With r2SCAN+rVV10, we obtain for orthorhombic Cu3PSe2S2 (space group Pmn21) a volume per atom of 18.4 Å³ per atom.
With LDA, we obtain for Ir3B2 (space group I4/mmm) an E_form of -0.10 eV atom⁻¹.
With PET-OMat, on slabs that it relaxed and DFT didn't, we obtain for trigonal EuCu2Te2 (space group P-3m1) (face: (0 0 1)) a mean surface energy γ of the equilibrium morphology, with slab geometries optimised by an ML potential alone of 0.13 J m⁻², an area fraction of the dominant facet family in the Wulff shape (slabs relaxed by MLIP only) of 56 %, a Wulff shape flatness (slabs relaxed with an MLIP only) of 2.03, a Wulff shape elongation (slabs relaxed with an MLIP only) of 1, an equilibrium morphology sphericity from slabs optimized solely with a machine learning force field of 0.78 and a {001} area fraction of the Wulff shape (slabs relaxed by MLIP only) of 44 %.
Calculations on ZnTe, doped with 10^17.5 cm⁻³ P and 10^17.5 cm⁻³ S, grown at 500 °C with anion share 0.5 with r2SCAN yield a base-10 logarithm of the hole concentration per cm³ of 17.43, an acceptor level EA of 0.0447 eV and a μ − μ_sat of -0.447 eV.
With r2SCAN, we obtain for tetragonal Pd4Pb (space group I4/m) an E_form of -0.24 eV atom⁻¹.
With rev-vdW-DF2, we obtain for rhombohedral Ba2IrI2 (space group R-3m) a volume per atom of 42.3 Å³ per atom.
Calculations on monoclinic Tb2ThNi2 (space group C2/m) with BEEF-vdW yield an E_form of -0.36 eV atom⁻¹.
Calculations on orthorhombic Ga4As2Se3 (space group Imm2) with HSE06 yield a theoretical band gap of 1.51 eV.
With r2SCAN, we obtain for a crystal of GaSe grown at anion share 1 and a temperature of 750 °C, with zinc doping of 10^17.45 per cm³ (remark: in holes, at the solubility limit) a log10 of the doping limit in cm⁻³ of 17.25.
Calculations on orthorhombic lithium gallium diselenide (LiGaSe2) (space group Pna21) with r2SCAN+rVV10 yield a net spin moment of 0.00 Bohr magnetons per atom.
With r2SCAN, we obtain for YAl2 (space group Fd-3m) a net spin moment of 0.00 Bohr magnetons per atom.
With r2SCAN+rVV10, we obtain for rhombohedral ZnAl2O(BO3)2 (space group R32) a mass per unit volume of 2.99 g/cm^3, a formation energy with respect to competing phases of 115 meV atom⁻¹ and a cohesive energy per atom of 6.18 eV atom⁻¹.
With r2SCAN+rVV10, we obtain for SrPbSe2 (space group R-3m) a net spin moment of 0.00 Bohr magnetons per atom.
With r2SCAN+rVV10, we obtain for monoclinic Cs2SiSe3 (space group C2/m) a volume per atom of 36.2 Å³ per atom.
With r2SCAN (Freysoldt), we obtain for polar HfO2 with an O3c vacancy next to Al (Δμ(O) = −2 eV) a trap depth of the first electron of 1.50 eV, an ionic relaxation energy for the first excess electron of 1.08 eV and a BE of 1.17 eV.
With r2SCAN+rVV10, we obtain for trigonal Zn3TeSe2 (space group P3m1) an E_form of -0.70 eV atom⁻¹.